Q: What does r2SCAN+rVV10 give for a surface O atom (bonded to 3 Zr, and to Si of the adsorbate; 0.5 Å below the adsorbate-free surface's top heavy atom) beside intact adsorbed SiH2(NHtBu)2 on bare monoclinic ZrO2(-111) (coverage 0.75 per nm²)?
A: The minimum O–Zr bond length is 2.22 Å, the longest O-Zr bond distance is 2.39 Å and the distance from surface O to the bonded Si atom of the adsorbate is 1.73 Å.